Within PBEsol ΔSCF on r2SCAN+rVV10 geometries, a surface Zn atom (bonded to 3 O, and to C of the adsorbate; 1.0 Å below the adsorbate-free surface's top heavy atom) beside reacted InMe3 (split into C2H6In (on O) and CH3 (on Zn)) on hydroxylated wurtzite ZnO(0001), with 5.6 bridging OH per nm² (coverage 0.92 per nm²) (remark: its lab check passed, but had no case like this; the slab has an unscreened polarization field; the slab's own field lowers the top's lines by roughly 0.2 eV against the substrate's; other products may be lower) is found to have a binding energy offset of the zinc 2p3/2 photoemission peak from the substrate's own peak of -0.07 eV. Within DFT-r2SCAN, a Zn atom (neighbours O at 1.93, 1.98, 2.01 and 2.04 Å; nearest metal Zn at 3.02 Å; 3.02 Å from the defect) at interstitial H (charge +1; as a hydroxyl; nearest metals Ga at 2.4 Å, In at 2.4 Å, In at 2.7 Å, Zn at 2.8 Å and Zn at 3.0 Å) in amorphous oxide with a metal composition of In:Ga:Zn = 2:1:2 (remark: such values missed their lab check; a learned potential made the glass) is found to have a nuclear quadrupole coupling constant C_Q of ⁶⁷Zn of 11.7 MHz and an asymmetry parameter of the nuclear quadrupole interaction of 0.56. inward transport of oxygen atoms at the (111)-oriented iridium surface (O_ads → O_sub for the weakest-bound of 6 adatoms per cell (10.3 atoms nm⁻²), minimum-energy sites, subsurface site taken within the first 2.15 Å, coadsorbates staying on the surface) was studied in BEEF-vdW + harmonic transition-state theory on rescaled rev-vdW-DF2 geometries and vibrations (remark: not checked against measurements; the saddle leads to a state with a displaced host atom), where its log₁₀ rate constant (s⁻¹) at 200 °C equals -10.2, its log₁₀ rate constant (s⁻¹) at 300 °C equals -6.2 and its log₁₀ rate constant (s⁻¹) at 400 °C equals -3.3. Within transition-state theory on r2SCAN+rVV10, tetrakis(dimethylamido)hafnium adsorbed on bare C54-TiSi2(001) (1.57 nm² cell, gas at 10 Pa) (remark: not checked against measurements; the slab has a lower form) is found to have a base-10 logarithm of the equilibrium fractional coverage of the intact adsorbate at 250 °C, without reactions of 0.0. Within DFT-r2SCAN, an O atom (bonded to 3 In and 1 Ga; 3.34 Å from the defect) at an O vacancy (charge +2; the missing O was bonded to 3 In and 1 Ga; nearest metals Ga at 2.1 Å, In at 2.3 Å, In at 2.6 Å, In at 2.6 Å and Ga at 3.3 Å) in low-density amorphous InGaZnO4 (5.53 g/cm³) (remark: not checked against measurements; a learned potential made the glass; includes a lasting rearrangement of the glass; without the cell's charged background, about 0.2 eV higher per unit of positive charge; with the core hole its sign may differ) is found to have an initial-state chemical shift of the O 1s binding energy from its mean in the defect-free film of 0.18 eV and an initial-state contribution to the O 1s binding energy shift, referenced to the same atom with no defect present of 0.22 eV. Within transition-state theory on rev-vdW-DF2//r2SCAN+rVV10, (cyclopentadienyl)tris(dimethylamido)hafnium adsorbed on a full inhibitor layer of benzenethiol (bound by PhSH → C6H5* + S* + ½ H2; 2.0 per nm²) on clean W(110) (1.48 nm² supercell, gas pressure 10 Pa) (remark: not checked against measurements; with estimated vibrations) is found to have a base-10 logarithm of the equilibrium fractional coverage of the intact adsorbate at 250 °C, without reactions of -7.5. tris(N,N'-diisopropylformamidinato)indium adsorbed on bare Cu(111) (molecularly adsorbed at 0.67 per nm²) was studied in r2SCAN+rVV10, where its total Bader charge summed over the adsorbate atoms, net of nuclear charge equals -0.01 e and its change in work function on adsorption (ΔΦ) equals -0.93 eV. Ru(C6H6)(chd) adsorbed on Ru(10-11) (chd: 1,3-cyclohexadiene) was studied in optB88-vdW//rev-vdW-DF2 (remark: the same calculation in rev-vdW-DF2 missed its lab check on binding energies), where its harmonic free energy of adsorption at 10 Pa and 200 °C equals -0.51 eV, its harmonic free energy of adsorption at 10 Pa and 300 °C equals -0.22 eV and its harmonic free energy of adsorption at 10 Pa and 400 °C equals 0.06 eV.